Simulation summary

formula, symmetry, system, lab value, method, result
CsCdAs, No. 129, temperature: 300, -, r²SCAN+rVV10, lattice thermal conductivity in its best direction at 300 K by the Boltzmann equation in r2SCAN 2.21 W/(m K); mean lattice thermal conductivity with one isotope of each element at 300 K by the Boltzmann equation in r2SCAN 1.74 W/(m K); share of the heat-carrying phonons' scattering that is by four-phonon collisions at 300 K by the Boltzmann equation in r2SCAN 9.3 %; free path beyond which half of the heat is carried at 300 K by the Boltzmann equation in r2SCAN 19.7 nm; lattice thermal conductivity along a at 300 K by the Boltzmann equation in r2SCAN 2.21 W/(m K); lattice thermal conductivity along b at 300 K by the Boltzmann equation in r2SCAN 2.21 W/(m K)
SrLa3W3ReN12, No. 146, -, -, r2SCAN, energy of formation -1.0 eV/atom
NaGaSi2O6, No. 88, -, -, r2SCAN, net moment 0.0 μB/atom
Ba2Pt3O8, R-3m, (0001) surface, -, r2SCAN, surface energy 0.6 J/m2
CsCl-type cobalt monosilicide, No. 221, -, "CoSi (FeSi type, P213): density = 6.571 g/cm³ (X-ray)", r2SCAN, density 6.85 g/cm³; cohesive energy 5.02 eV/atom; states at Fermi level 0.287 per eV per atom
Pd9Ti12Se8S16, R-3m, -, -, r2SCAN, volume 18 Å³/atom
TiTa3Co8Ga3Si, Pm-3m, -, -, r2SCAN, mean energy of a set of vacancies 1.53 eV
Mg7PtMo16O56, No. 1, -, -, HSE06, volume 16 Å³/atom